Relaxed structures from a DFT study of Mo on Ga's site in Ga7AlAs8 (F-43m)

They can include metastable forms and reference structures, such as a clean host or a free molecule. Learned potentials proposed many of the starting structures, and made any amorphous part.

A periodic cell (Al4As32Ga27Mo, charge +3), relaxed in HSE06 with forces of up to 0.17 eV/Å left:
64
Lattice="0 11.3396 0 -11.3396 0 0 0 0 11.3396" pbc="T T T"
Ga -5.662 5.678 0.001
Al -0.012 5.67 0.008
Ga -2.859 8.481 0.037
Al -5.67 11.328 0.008
Ga -8.449 2.89 0.065
Mo -0.065 11.273 0.057
As -7.073 1.411 1.413
As -1.391 1.434 1.387
As -9.929 4.267 1.413
As -4.25 4.254 1.424
As -7.086 7.09 1.424
As -1.42 7.077 1.416
As -9.906 9.949 1.387
As -4.263 9.92 1.416
Ga -5.669 2.85 2.836
Ga -8.49 5.671 2.836
Ga -2.846 5.683 2.842
Ga -5.657 8.494 2.841
Ga -8.467 0.057 2.876
Ga -11.283 2.873 2.876
Ga -0.04 8.481 2.853
Ga -2.858 11.3 2.854
As -4.249 1.428 4.244
As -7.085 4.256 4.248
As -1.428 4.255 4.246
As -9.912 7.091 4.245
As -7.085 9.911 4.246
As -9.935 1.405 4.271
As -4.268 7.073 4.262
As -1.419 9.92 4.257
Ga -8.498 2.842 5.651
Ga -2.84 2.85 5.664
Al -5.677 5.662 5.673
Ga -0.006 5.678 5.66
Ga -8.49 8.5 5.664
Ga -2.845 8.495 5.651
Ga -5.661 11.334 5.66
Al -0.012 11.328 5.665
As -7.093 1.433 7.088
As -1.417 1.411 7.069
As -9.906 4.247 7.088
As -4.252 4.256 7.08
As -7.084 7.088 7.079
As -1.429 7.092 7.082
As -9.93 9.923 7.068
As -4.249 9.91 7.082
Ga -0.068 2.89 8.446
Ga -8.45 11.271 8.446
Ga -2.88 0.058 8.464
Ga -5.656 2.842 8.493
Ga -8.498 5.685 8.493
Ga -2.84 5.671 8.485
Ga -11.281 8.46 8.464
Ga -5.669 8.499 8.486
As -4.277 1.405 9.931
As -7.093 4.248 9.902
As -1.417 4.267 9.925
As -9.934 7.063 9.931
As -4.248 7.091 9.908
As -7.072 9.923 9.924
As -1.395 9.945 9.9
As -10.059 1.281 10.056
Ga -2.88 2.872 11.278
Ga -8.468 8.46 11.277

A periodic cell (Al4As32Ga27Mo, charge -3), relaxed in HSE06:
64
Lattice="0 11.3396 0 -11.3396 0 0 0 0 11.3396" pbc="T T T"
Ga -8.495 2.858 0.037
Al -0.021 5.667 0.015
Al -5.686 11.332 0.015
Ga -2.82 2.77 0.067
Ga -8.582 8.532 0.067
As -1.338 1.273 1.335
As -10.079 10.014 1.335
As -7.107 1.4 1.443
As -9.952 4.246 1.443
As -4.263 4.262 1.413
As -7.091 7.09 1.413
As -1.427 7.103 1.422
As -4.25 9.926 1.422
Ga -2.824 0.043 2.819
Ga -5.69 2.835 2.84
Ga -0.07 2.771 2.816
Ga -8.517 5.663 2.84
Ga -2.84 5.673 2.836
Ga -11.31 8.529 2.819
Ga -5.679 8.513 2.836
Ga -8.582 11.282 2.816
As -1.428 9.925 4.245
As -9.941 1.411 4.269
As -4.262 1.442 4.257
As -7.106 4.246 4.267
As -1.417 4.261 4.258
As -9.911 7.09 4.256
As -4.27 7.083 4.266
As -7.091 9.935 4.259
Ga -5.666 0.013 5.662
Ga -8.531 2.821 5.688
Ga -2.845 2.834 5.684
Al -5.688 5.664 5.684
Ga 0 5.687 5.662
Ga -8.518 8.507 5.684
Ga -2.84 8.512 5.675
Al -0.021 11.332 5.681
As -7.083 1.41 7.08
As -1.449 1.4 7.102
As -4.271 4.246 7.102
As -9.943 4.27 7.08
As -7.106 7.081 7.102
As -1.417 7.09 7.087
As -9.952 9.904 7.102
As -4.263 9.935 7.087
Ga -5.691 2.821 8.528
Ga -0.043 2.858 8.489
Ga -8.531 5.661 8.528
Ga -2.845 5.663 8.513
Ga -5.69 8.507 8.513
Ga -8.495 11.31 8.49
Ga -0.071 8.533 8.578
Ga -2.82 11.281 8.578
As -9.766 1.587 9.759
As -4.272 1.411 9.937
As -1.449 4.246 9.947
As -7.083 4.269 9.94
As -9.941 7.081 9.937
As -4.261 7.092 9.906
As -7.107 9.904 9.947
As -1.337 10.016 10.076
Mo -11.17 0.182 11.168
Ga -5.666 5.687 11.336
Ga -2.823 8.53 11.304

A periodic cell (Al4As32Ga27Mo, charge -2, net moment 1 μB), relaxed in HSE06 with forces of up to 0.19 eV/Å left:
64
Lattice="0 11.3396 0 -11.3396 0 0 0 0 11.3396" pbc="T T T"
Ga -2.824 2.795 0.047
Al -0.018 5.664 0.014
Ga -8.558 8.529 0.047
Al -5.688 11.335 0.013
As -1.383 1.319 1.379
As -7.106 1.413 1.431
As -9.939 4.245 1.429
As -4.26 4.264 1.413
As -7.09 7.093 1.413
As -1.424 7.101 1.419
As -4.252 9.929 1.419
As -10.033 9.968 1.38
Ga -2.842 0.031 2.837
Ga -5.683 2.837 2.833
Ga -0.051 2.795 2.82
Ga -8.515 5.669 2.831
Ga -2.837 5.68 2.833
Ga -11.321 8.51 2.838
Ga -5.674 8.517 2.832
Ga -8.557 11.301 2.819
As -1.424 9.929 4.247
As -9.943 1.408 4.259
As -4.271 1.436 4.267
As -7.101 4.252 4.258
As -1.417 4.262 4.256
As -9.915 7.081 4.267
As -4.268 7.087 4.262
As -7.091 9.935 4.257
Ga -5.673 0.01 5.669
Ga -8.526 2.826 5.67
Ga -2.838 2.837 5.679
Al -5.684 5.667 5.679
Ga -0.001 5.679 5.669
Ga -8.516 8.515 5.68
Ga -2.837 8.516 5.669
Al -0.018 11.335 5.683
As -7.083 1.425 7.078
As -1.435 1.413 7.102
As -9.926 4.271 7.079
As -4.263 4.252 7.097
As -7.099 7.089 7.095
As -1.417 7.093 7.087
As -9.94 9.919 7.102
As -4.26 9.934 7.086
Ga -8.497 0.009 8.493
Ga -5.675 2.826 8.522
Ga -0.003 2.856 8.492
Ga -8.526 5.68 8.522
Ga -2.837 5.669 8.511
Ga -5.684 8.515 8.511
Ga -0.051 8.529 8.553
Ga -2.824 11.301 8.553
As -9.85 1.503 9.843
As -4.263 1.409 9.94
As -1.434 4.245 9.935
As -7.084 4.27 9.922
As -9.945 7.089 9.941
As -4.271 7.081 9.911
As -7.106 9.918 9.936
As -1.383 9.97 10.028
Mo -11.257 0.093 11.255
Ga -8.497 2.855 11.338
Ga -5.674 5.679 11.337
Ga -2.841 8.512 11.316

A periodic cell (Al4As32Ga27Mo, charge -1, net moment 2 μB), relaxed in HSE06:
64
Lattice="0 11.3396 0 -11.3396 0 0 0 0 11.3396" pbc="T T T"
Ga -2.816 2.799 0.038
Al -0.015 5.661 0.008
Ga -8.542 8.518 0.033
Al -5.679 11.325 0.007
As -1.385 1.323 1.388
As -7.092 1.419 1.411
As -9.93 4.247 1.42
As -4.256 4.255 1.41
As -7.089 7.082 1.41
As -1.422 7.092 1.418
As -9.991 9.949 1.42
As -4.249 9.917 1.417
Ga -2.837 0.006 2.835
Ga -5.673 2.834 2.832
Ga -0.03 2.802 2.81
Ga -8.508 5.663 2.832
Ga -2.835 5.671 2.831
Ga -11.328 8.497 2.843
Ga -5.671 8.505 2.828
Ga -8.525 11.338 2.82
As -1.412 4.253 4.247
As -7.092 9.925 4.246
As -1.422 9.917 4.249
As -9.943 1.404 4.25
As -4.26 1.42 4.255
As -7.092 4.247 4.256
As -9.917 7.074 4.26
As -4.257 7.085 4.256
Ga -5.669 0.006 5.663
Ga -8.518 2.82 5.662
Ga -2.832 2.832 5.667
Ga -11.335 5.67 5.664
Al -5.674 5.665 5.67
Ga -8.514 8.508 5.671
Ga -2.833 8.506 5.673
Al -0.011 11.328 5.675
As -7.076 1.422 7.075
As -1.415 1.419 7.091
As -4.255 4.248 7.085
As -9.914 4.266 7.069
As -7.09 7.087 7.083
As -1.413 7.082 7.088
As -9.933 9.917 7.096
As -4.255 9.926 7.088
Ga -8.483 0 8.483
Ga -2.83 -0.001 8.52
Ga -5.66 2.824 8.513
Ga -11.332 2.866 8.486
Ga -8.512 5.678 8.509
Ga -2.835 5.661 8.507
Ga -5.68 8.507 8.51
Ga -0.023 8.511 8.534
As -9.837 1.503 9.834
As -4.255 1.405 9.941
As -1.427 4.243 9.929
As -7.073 4.265 9.909
As -9.935 7.079 9.936
As -4.272 7.068 9.911
As -7.101 9.915 9.931
As -1.437 9.928 9.976
Mo -11.266 0.039 11.238
Ga -8.487 2.863 11.327
Ga -5.673 5.668 11.332
Ga -2.855 8.486 11.323

A periodic cell (Al4As32Ga27Mo, charge -1), relaxed in HSE06:
64
Lattice="0 11.3396 0 -11.3396 0 0 0 0 11.3396" pbc="T T T"
Ga -2.834 2.819 0.012
Al -0.012 5.66 0.008
Ga -8.521 8.506 0.012
Al -5.681 11.329 0.007
As -7.091 1.418 1.417
As -1.401 1.39 1.397
As -9.924 4.248 1.416
As -4.255 4.259 1.408
As -7.081 7.084 1.408
As -1.421 7.091 1.416
As -9.95 9.937 1.399
As -4.251 9.919 1.416
Ga -2.837 0.016 2.833
Ga -5.672 2.836 2.825
Ga -0.014 2.819 2.829
Ga -8.505 5.666 2.824
Ga -2.836 5.674 2.831
Ga -11.322 8.502 2.835
Ga -5.667 8.504 2.831
Ga -8.52 11.327 2.828
As -1.413 4.258 4.249
As -7.082 9.927 4.249
As -1.42 9.919 4.247
As -9.937 1.403 4.258
As -4.26 1.425 4.255
As -7.089 4.252 4.251
As -9.914 7.08 4.257
As -4.259 7.082 4.255
Ga -5.671 0.003 5.665
Ga -8.513 2.826 5.658
Ga -2.829 2.835 5.668
Ga -11.335 5.668 5.666
Al -5.674 5.665 5.67
Ga -8.505 8.512 5.669
Ga -2.835 8.505 5.664
Al -0.012 11.329 5.678
As -7.083 1.423 7.078
As -1.421 1.418 7.087
As -9.915 4.258 7.078
As -4.255 4.252 7.084
As -7.087 7.086 7.083
As -1.412 7.084 7.077
As -9.924 9.919 7.087
As -4.255 9.928 7.077
Ga -8.503 0.013 8.5
Ga -11.325 2.838 8.499
Ga -5.661 2.826 8.508
Ga -8.513 5.681 8.508
Ga -2.828 5.666 8.501
Ga -5.674 8.513 8.501
Ga -0.015 8.505 8.516
Ga -2.834 11.327 8.516
As -9.921 1.419 9.917
As -4.263 1.403 9.933
As -1.42 4.248 9.92
As -7.083 4.257 9.91
As -9.938 7.078 9.934
As -4.261 7.079 9.909
As -7.091 9.919 9.921
As -1.405 9.935 9.945
Mo -11.336 0.001 11.33
Ga -8.504 2.837 11.321
Ga -5.671 5.668 11.33
Ga -2.84 8.501 11.318

A periodic cell (Al4As32Ga27Mo, net moment 1 μB), relaxed in HSE06:
64
Lattice="0 11.3396 0 -11.3396 0 0 0 0 11.3396" pbc="T T T"
Mo -0.029 11.327 0.002
As -7.084 1.423 1.407
As -1.415 1.418 1.423
As -9.914 4.255 1.402
As -4.251 4.256 1.407
As -7.078 7.091 1.408
As -1.417 7.089 1.401
As -9.921 9.931 1.4
As -4.253 9.926 1.406
Ga -8.499 0.007 2.829
Ga -2.852 0.006 2.841
Ga -11.314 2.842 2.834
Ga -5.671 2.839 2.824
Ga -8.504 5.676 2.821
Ga -2.833 5.678 2.822
Ga -5.655 8.505 2.828
Ga -0.006 8.5 2.83
As -7.092 4.255 4.242
As -1.417 4.254 4.239
As -9.922 7.089 4.244
As -7.079 9.924 4.241
As -1.416 9.929 4.243
As -9.925 1.408 4.254
As -4.264 1.424 4.252
As -4.257 7.076 4.254
Ga -5.672 0.002 5.665
Ga -8.507 2.833 5.661
Ga -2.831 2.834 5.661
Al -5.678 5.663 5.667
Ga 0.001 5.671 5.661
Ga -8.502 8.511 5.657
Ga -2.835 8.509 5.652
Al -0.005 11.336 5.668
As -7.084 1.42 7.076
As -1.417 1.419 7.079
As -9.924 4.253 7.078
As -4.248 4.255 7.077
As -7.091 7.088 7.078
As -1.417 7.094 7.077
As -9.914 9.929 7.075
As -4.251 9.925 7.076
Ga -8.499 0.008 8.496
Ga -2.84 0.005 8.498
Ga -5.665 2.836 8.495
Ga -0.002 2.837 8.494
Ga -8.507 5.67 8.499
Ga -2.83 5.671 8.497
Ga -11.314 8.497 8.49
Ga -5.672 8.508 8.492
As -9.935 1.401 9.93
As -4.263 1.413 9.919
As -7.083 4.256 9.911
As -1.416 4.253 9.913
As -9.926 7.078 9.924
As -4.265 7.078 9.907
As -7.084 9.924 9.909
As -1.417 9.907 9.912
Ga -8.499 2.835 11.323
Ga -2.838 2.834 11.327
Ga -5.673 5.667 11.33
Al -0.005 5.663 11.335
Ga -8.499 8.502 11.326
Ga -2.854 8.49 11.324
Al -5.677 11.336 11.334

A periodic cell (Al4As32Ga27Mo, charge -1), relaxed in DD-RSH-CAM with forces of up to 0.17 eV/Å left:
64
Lattice="0 11.3396 0 -11.3396 0 0 0 0 11.3396" pbc="T T T"
Ga -2.82 2.827 0.023
Ga -5.666 5.674 0.002
Al -0.002 5.671 0.016
Ga -8.513 8.52 0.024
Al -5.668 11.338 0.016
As -7.082 1.421 1.42
As -1.39 1.389 1.405
As -9.918 4.26 1.421
As -4.245 4.267 1.418
As -7.073 7.095 1.418
As -1.407 7.102 1.421
As -4.238 9.932 1.421
As -9.95 9.951 1.404
Ga -2.831 0.03 2.845
Ga -5.663 2.84 2.832
Ga -0.008 2.826 2.833
Ga -8.499 5.678 2.832
Ga -2.822 5.684 2.838
Ga -11.309 8.509 2.845
Ga -5.656 8.518 2.838
Ga -8.514 11.332 2.834
As -9.93 1.411 4.266
As -4.254 1.433 4.27
As -7.076 4.264 4.258
As -1.403 4.265 4.26
As -9.907 7.086 4.269
As -4.252 7.088 4.266
As -7.076 9.936 4.259
As -1.407 9.932 4.252
Ga -5.666 0.012 5.68
Ga -8.504 2.836 5.667
Ga -2.816 2.839 5.678
Ga -11.327 5.674 5.68
Al -5.666 5.674 5.683
Ga -8.501 8.524 5.679
Ga -2.823 8.517 5.67
Al -0.003 11.338 5.684
As -7.077 1.433 7.091
As -1.405 1.421 7.098
As -9.907 4.262 7.091
As -4.242 4.262 7.092
As -7.078 7.097 7.092
As -1.404 7.095 7.088
As -9.92 9.935 7.098
As -4.245 9.937 7.088
Ga -8.497 0.023 8.514
Ga -11.316 2.842 8.515
Ga -5.654 2.836 8.519
Ga -8.505 5.686 8.519
Ga -2.819 5.678 8.514
Ga -5.662 8.522 8.514
Ga -0.009 8.52 8.529
Ga -2.82 11.331 8.529
As -9.917 1.422 9.929
As -4.251 1.411 9.944
As -7.079 4.262 9.923
As -1.408 4.26 9.933
As -9.929 7.089 9.945
As -4.255 7.086 9.923
As -7.08 9.932 9.934
As -1.388 9.951 9.965
Mo -11.322 0.019 11.336
Ga -8.501 2.84 11.33
Ga -2.83 8.51 11.323

A periodic cell (Al4As32Ga27Mo, charge +3), relaxed in DD-RSH-CAM:
64
Lattice="0 11.3396 0 -11.3396 0 0 0 0 11.3396" pbc="T T T"
Ga -5.665 5.674 -0.001
Al -0.014 5.671 0.009
Ga -2.861 8.479 0.036
Al -5.669 11.326 0.009
Ga -8.45 2.89 0.065
Mo -0.067 11.273 0.06
As -7.067 1.408 1.41
As -1.393 1.439 1.389
As -9.932 4.273 1.41
As -4.25 4.254 1.423
As -7.086 7.09 1.423
As -1.42 7.074 1.415
As -9.901 9.947 1.389
As -4.266 9.92 1.415
Ga -5.669 2.853 2.837
Ga -8.487 5.671 2.836
Ga -2.847 5.681 2.843
Ga -5.659 8.493 2.843
Ga -8.465 0.06 2.878
Ga -11.28 2.875 2.878
Ga -0.04 8.479 2.856
Ga -2.861 11.3 2.856
As -4.25 1.43 4.246
As -1.427 4.254 4.246
As -9.91 7.09 4.246
As -7.085 9.912 4.246
As -9.939 1.401 4.277
As -7.079 4.261 4.251
As -4.269 7.071 4.265
As -1.419 9.921 4.26
Ga -8.496 2.844 5.649
Ga -2.84 2.853 5.665
Al -5.676 5.664 5.672
Ga -0.002 5.675 5.662
Ga -8.487 8.5 5.665
Ga -2.847 8.493 5.654
Ga -5.665 11.338 5.662
Al -0.014 11.326 5.665
As -7.095 1.437 7.09
As -1.415 1.408 7.063
As -9.903 4.244 7.09
As -4.256 4.261 7.075
As -7.079 7.084 7.075
As -1.427 7.09 7.08
As -9.932 9.925 7.063
As -4.25 9.912 7.08
Ga -0.069 2.889 8.446
Ga -8.451 11.271 8.446
Ga -2.882 0.059 8.462
Ga -5.654 2.844 8.492
Ga -8.496 5.686 8.492
Ga -2.84 5.671 8.483
Ga -11.281 8.458 8.462
Ga -5.669 8.499 8.483
As -4.282 1.402 9.933
As -7.095 4.245 9.898
As -1.415 4.273 9.927
As -9.938 7.058 9.933
As -4.251 7.089 9.905
As -7.067 9.925 9.927
As -1.396 9.944 9.896
As -10.055 1.286 10.051
Ga -2.882 2.874 11.275
Ga -8.466 8.458 11.276

A periodic cell (Al4As32Ga27Mo, charge +3), relaxed in DD-RSH-CAM:
64
Lattice="0 11.3396 0 -11.3396 0 0 0 0 11.3396" pbc="T T T"
Ga -8.486 2.854 0.018
Ga -5.66 5.679 0.003
Ga -2.852 8.488 0.009
Mo -0.036 11.304 0.031
As -7.077 1.415 1.412
As -1.429 1.44 1.424
As -4.253 4.245 1.416
As -9.925 4.262 1.412
As -7.095 7.087 1.416
As -1.422 7.073 1.417
As -9.9 9.911 1.424
As -4.267 9.918 1.417
Ga -8.486 0.033 2.848
Ga -5.672 2.845 2.829
Ga -11.307 2.854 2.848
Ga -8.495 5.668 2.829
Ga -2.841 5.683 2.837
Ga -5.657 8.499 2.837
Ga -0.012 8.489 2.846
Ga -2.851 11.328 2.847
As -1.42 4.245 4.249
As -7.095 9.92 4.249
As -9.937 1.403 4.266
As -4.26 1.426 4.256
As -7.083 4.257 4.251
As -9.914 7.08 4.256
As -4.272 7.068 4.268
As -1.422 9.918 4.262
Ga -8.501 2.839 5.642
Ga -2.832 2.845 5.668
Al -5.68 5.66 5.676
Ga -0.008 5.681 5.656
Ga -8.495 8.508 5.668
Ga -2.841 8.499 5.654
Ga -5.659 11.332 5.656
Al -0.002 11.337 5.671
As -7.099 1.425 7.093
As -1.417 1.414 7.073
As -9.915 4.241 7.093
As -4.256 4.257 7.078
As -7.083 7.083 7.078
As -1.421 7.087 7.091
As -9.926 9.923 7.073
As -4.253 9.919 7.091
Ga -2.852 0.033 8.484
Ga -5.647 2.839 8.497
Ga -0.022 2.854 8.481
Ga -8.501 5.693 8.497
Ga -2.833 5.668 8.491
Ga -11.307 8.488 8.484
Ga -5.672 8.507 8.491
Ga -8.486 11.318 8.481
As -4.271 1.403 9.932
As -7.099 4.241 9.91
As -1.417 4.262 9.921
As -9.936 7.069 9.932
As -4.261 7.079 9.909
As -7.078 9.923 9.92
As -1.43 9.91 9.897
As -9.958 1.381 9.955
Ga -2.852 2.854 11.302
Al -0.002 5.664 11.338
Ga -8.486 8.488 11.302
Al -5.676 11.338 11.338

A periodic cell (Al4As32Ga27Mo, charge -3), relaxed in DD-RSH-CAM:
64
Lattice="0 11.3396 0 -11.3396 0 0 0 0 11.3396" pbc="T T T"
Ga -8.497 2.856 0.045
Al -0.021 5.668 0.016
Al -5.685 11.331 0.016
Ga -2.817 2.767 0.07
Ga -8.585 8.536 0.071
As -1.33 1.265 1.327
As -10.087 10.022 1.327
As -7.104 1.394 1.443
As -9.958 4.249 1.443
As -4.262 4.26 1.413
As -7.092 7.09 1.413
As -1.425 7.101 1.42
As -4.251 9.928 1.42
Ga -2.821 0.045 2.815
Ga -5.69 2.834 2.839
Ga -0.073 2.767 2.813
Ga -8.518 5.663 2.839
Ga -2.84 5.672 2.836
Ga -11.308 8.532 2.815
Ga -5.68 8.513 2.836
Ga -8.585 11.278 2.813
As -1.426 9.927 4.247
As -9.944 1.409 4.27
As -4.259 1.441 4.253
As -7.105 4.248 4.27
As -1.417 4.26 4.258
As -9.911 7.094 4.253
As -4.273 7.079 4.269
As -7.093 9.936 4.259
Ga -5.665 0.013 5.66
Ga -8.532 2.821 5.69
Ga -2.845 2.834 5.685
Al -5.689 5.663 5.684
Ga 0.001 5.688 5.66
Ga -8.519 8.508 5.685
Ga -2.84 8.512 5.676
Al -0.021 11.332 5.68
As -7.085 1.406 7.082
As -1.449 1.394 7.099
As -4.274 4.248 7.1
As -9.946 4.268 7.082
As -7.105 7.078 7.1
As -1.417 7.09 7.089
As -9.958 9.904 7.099
As -4.263 9.935 7.089
Ga -5.694 2.821 8.528
Ga -0.051 2.856 8.492
Ga -8.532 5.659 8.528
Ga -2.844 5.663 8.514
Ga -5.69 8.508 8.514
Ga -8.497 11.302 8.492
Ga -0.074 8.536 8.581
Ga -2.817 11.277 8.581
As -9.757 1.595 9.751
As -4.273 1.408 9.94
As -7.085 4.268 9.944
As -9.944 7.08 9.94
As -4.258 7.095 9.906
As -1.449 4.249 9.953
As -7.104 9.903 9.954
As -1.329 10.023 10.084
Mo -11.158 0.194 11.156
Ga -5.664 5.689 11.336
Ga -2.819 8.534 11.303

A periodic cell (Al4As32Ga27Mo, charge -2, net moment 1 μB), relaxed in DD-RSH-CAM:
64
Lattice="0 11.3396 0 -11.3396 0 0 0 0 11.3396" pbc="T T T"
Ga -2.828 2.796 0.045
Ga -8.498 2.855 0
Al -0.018 5.665 0.013
Ga -8.557 8.525 0.045
Al -5.688 11.335 0.013
As -1.381 1.328 1.377
As -7.104 1.409 1.427
As -9.944 4.249 1.427
As -4.262 4.262 1.415
As -7.091 7.09 1.415
As -1.423 7.095 1.419
As -4.258 9.929 1.419
As -10.025 9.971 1.377
Ga -2.836 0.029 2.831
Ga -5.684 2.835 2.833
Ga -0.049 2.796 2.823
Ga -8.517 5.668 2.833
Ga -2.84 5.678 2.836
Ga -11.322 8.516 2.832
Ga -5.675 8.512 2.836
Ga -8.556 11.304 2.823
As -9.944 1.409 4.268
As -4.264 1.434 4.26
As -7.096 4.256 4.26
As -1.419 4.262 4.258
As -9.918 7.088 4.26
As -4.272 7.08 4.268
As -7.091 9.933 4.258
As -1.423 9.929 4.253
Ga -5.67 0.011 5.665
Ga -8.523 2.83 5.672
Ga -2.838 2.835 5.68
Al -5.686 5.667 5.681
Ga -0.001 5.683 5.665
Ga -8.517 8.514 5.679
Ga -2.841 8.512 5.671
Al -0.017 11.335 5.683
As -7.081 1.423 7.077
As -1.431 1.409 7.099
As -9.929 4.272 7.077
As -4.265 4.256 7.092
As -7.096 7.088 7.092
As -1.419 7.09 7.086
As -9.944 9.92 7.099
As -4.262 9.934 7.087
Ga -8.497 0.007 8.492
Ga -5.676 2.83 8.518
Ga -0.005 2.855 8.493
Ga -8.523 5.677 8.519
Ga -2.838 5.668 8.513
Ga -5.684 8.515 8.513
Ga -0.05 8.525 8.552
Ga -2.828 11.303 8.552
As -9.851 1.501 9.846
As -4.273 1.409 9.94
As -1.432 4.249 9.939
As -7.081 4.272 9.926
As -9.944 7.08 9.94
As -4.264 7.088 9.914
As -7.104 9.921 9.939
As -1.381 9.972 10.02
Mo -11.263 0.089 11.26
Ga -5.669 5.683 11.337
Ga -2.836 8.517 11.318

A periodic cell (Al4As32Ga27Mo, charge -1), relaxed in DD-RSH-CAM:
64
Lattice="0 11.3396 0 -11.3396 0 0 0 0 11.3396" pbc="T T T"
Ga -2.813 2.793 0.044
Al -0.016 5.66 0.009
Ga -8.548 8.522 0.039
Al -5.68 11.324 0.008
As -1.375 1.315 1.385
As -7.089 1.416 1.41
As -9.932 4.249 1.417
As -4.254 4.254 1.408
As -7.089 7.084 1.408
As -1.418 7.091 1.416
As -4.25 9.921 1.415
As -10.005 9.958 1.413
Ga -2.834 0.009 2.833
Ga -5.671 2.833 2.831
Ga -0.029 2.8 2.807
Ga -8.508 5.665 2.831
Ga -2.835 5.671 2.83
Ga -11.328 8.499 2.842
Ga -5.672 8.505 2.828
Ga -8.529 11.333 2.815
As -1.412 4.252 4.245
As -7.092 9.927 4.245
As -1.42 9.92 4.25
As -9.946 1.399 4.251
As -4.259 1.418 4.253
As -7.09 4.248 4.257
As -9.918 7.075 4.258
As -4.259 7.082 4.259
Ga -5.668 0.006 5.663
Ga -8.519 2.819 5.662
Ga -2.831 2.83 5.665
Ga -11.335 5.671 5.665
Al -5.675 5.664 5.671
Ga -8.515 8.509 5.67
Ga -2.832 8.506 5.674
Al -0.012 11.327 5.676
As -7.076 1.421 7.075
As -1.413 1.416 7.089
As -4.256 4.25 7.082
As -9.916 4.265 7.071
As -7.088 7.085 7.081
As -1.412 7.084 7.09
As -9.934 9.921 7.095
As -4.254 9.928 7.091
Ga -8.482 0 8.486
Ga -5.662 2.823 8.513
Ga -11.335 2.865 8.488
Ga -8.514 5.678 8.51
Ga -2.834 5.661 8.509
Ga -5.679 8.508 8.511
Ga -0.021 8.514 8.537
Ga -2.826 11.337 8.525
As -9.834 1.507 9.832
As -4.258 1.402 9.945
As -1.427 4.244 9.935
As -7.073 4.266 9.909
As -9.938 7.077 9.941
As -4.272 7.068 9.91
As -7.1 9.915 9.936
As -1.434 9.925 9.983
Mo -11.263 0.045 11.223
Ga -8.486 2.863 11.327
Ga -5.672 5.668 11.333
Ga -2.857 8.484 11.324

A periodic cell (Al4As32Ga27Mo, net moment 1 μB), relaxed in DD-RSH-CAM with forces of up to 0.12 eV/Å left:
64
Lattice="0 11.3396 0 -11.3396 0 0 0 0 11.3396" pbc="T T T"
Mo -0.031 11.325 0.001
As -7.082 1.421 1.403
As -1.41 1.413 1.417
As -9.915 4.258 1.399
As -4.251 4.256 1.406
As -7.079 7.091 1.407
As -1.414 7.089 1.398
As -9.924 9.938 1.394
As -4.253 9.93 1.402
Ga -8.5 0.007 2.827
Ga -2.85 0.008 2.839
Ga -11.315 2.84 2.831
Ga -5.671 2.838 2.823
Ga -8.505 5.677 2.821
Ga -2.832 5.678 2.822
Ga -5.655 8.505 2.827
Ga -0.003 8.504 2.826
As -7.09 4.257 4.244
As -1.416 4.253 4.238
As -9.923 7.09 4.243
As -7.08 9.925 4.24
As -1.413 9.931 4.243
As -9.929 1.405 4.256
As -4.263 1.423 4.251
As -4.259 7.074 4.257
Ga -5.673 0.002 5.665
Ga -8.508 2.833 5.662
Ga -2.83 2.833 5.66
Ga -11.338 5.671 5.661
Al -5.678 5.662 5.668
Ga -8.503 8.511 5.656
Ga -2.833 8.509 5.653
Al -0.006 11.335 5.669
As -7.085 1.42 7.078
As -1.413 1.417 7.078
As -9.925 4.252 7.08
As -4.249 4.257 7.075
As -7.089 7.086 7.075
As -1.415 7.095 7.078
As -9.916 9.933 7.073
As -4.25 9.925 7.076
Ga -8.502 0.01 8.499
Ga -2.837 0.005 8.499
Ga -11.338 2.833 8.499
Ga -5.665 2.835 8.496
Ga -8.508 5.67 8.499
Ga -2.829 5.672 8.498
Ga -11.314 8.5 8.492
Ga -5.671 8.508 8.493
As -9.941 1.394 9.938
As -4.265 1.41 9.924
As -7.084 4.254 9.911
As -1.413 4.254 9.914
As -9.93 7.075 9.928
As -4.265 7.079 9.907
As -7.082 9.927 9.911
As -1.414 9.911 9.916
Ga -8.502 2.833 11.32
Ga -2.836 2.832 11.329
Ga -5.673 5.666 11.329
Al -0.006 5.662 11.336
Ga -8.501 8.504 11.327
Ga -2.852 8.492 11.323
Al -5.678 11.335 11.335

A periodic cell (Al4As32Ga27Mo, net moment 3 μB), relaxed in DD-RSH-CAM:
64
Lattice="0 11.3396 0 -11.3396 0 0 0 0 11.3396" pbc="T T T"
Ga -2.863 8.479 0.004
As -7.085 1.418 1.399
As -1.446 1.384 1.44
As -4.251 4.249 1.408
As -9.922 4.253 1.398
As -7.093 7.089 1.408
As -1.417 7.077 1.407
As -9.954 9.901 1.431
As -4.266 9.922 1.409
Ga -8.511 0.012 2.822
Ga -11.328 2.828 2.824
Ga -5.669 2.83 2.827
Ga -8.513 5.671 2.827
Ga -2.836 5.67 2.829
Ga -5.671 8.501 2.831
Ga -0.013 8.484 2.847
Ga -2.863 11.327 2.853
As -1.416 4.248 4.243
As -7.083 4.258 4.239
As -7.093 9.924 4.243
As -9.928 1.41 4.26
As -4.263 1.415 4.256
As -9.928 7.08 4.253
As -4.264 7.075 4.256
As -1.417 9.924 4.254
Ga -5.67 0.003 5.662
Ga -8.501 2.839 5.658
Ga -2.835 2.829 5.662
Ga -11.336 5.67 5.661
Al -5.678 5.663 5.668
Ga -8.512 8.504 5.661
Ga -2.836 8.502 5.661
Al -0.006 11.334 5.667
As -7.071 1.425 7.062
As -1.407 1.416 7.079
As -9.916 4.268 7.064
As -4.249 4.258 7.074
As -7.083 7.091 7.074
As -1.416 7.089 7.083
As -9.922 9.933 7.078
As -4.25 9.923 7.083
Ga -8.477 0.013 8.47
Ga -2.833 0.011 8.504
Ga -5.665 2.839 8.492
Ga -11.327 2.859 8.472
Ga -8.502 5.673 8.493
Ga -2.834 5.669 8.502
Ga -11.328 8.508 8.503
Ga -5.67 8.504 8.502
As -9.85 1.485 9.845
As -4.268 1.411 9.921
As -7.071 4.269 9.906
As -1.407 4.252 9.915
As -9.929 7.072 9.922
As -4.263 7.076 9.916
As -7.085 9.933 9.914
As -1.447 9.892 9.946
Mo -11.316 0.033 11.297
Ga -2.832 2.827 11.322
Ga -8.477 2.861 11.318
Ga -5.671 5.67 11.328
Al -0.005 5.663 11.337
Ga -8.511 8.51 11.32
Al -5.675 11.334 11.337
